Calculations on S_O in β-gallium oxide in C2/m (charge +1, spin 1/2, on the O site with 3 Ga at a mean 1.91 Å, about C1 symmetry, nucleus: Ga with 5 O at 1.92 to 2.12 Å and 1 S at 2.32 Å, 2.32 Å from the atom with the most spin) with hybrid DFT (HSE06) (remark: this charge is never the stable one; the sign means little, as η is near 1) yield a ⁶⁹Ga quadrupolar coupling constant CQ of 8.78 MHz and a quadrupole asymmetry parameter of 0.96.
With PBEsol on HSE06 geometries, we obtain for S on N's site next to a vacancy of Ga in wurtzite GaN in P63mc (charge 0, spin 1, about C1 symmetry, nucleus: Ga with 4 N at 1.93 to 1.96 Å, 1.93 Å from the atom with the most spin, the higher in isotropic coupling's size of 2 such) a ⁶⁹Ga quadrupolar coupling constant CQ of 9.30 MHz and a site spin magnetisation (Voronoi-cell integration) of -0.003 electrons.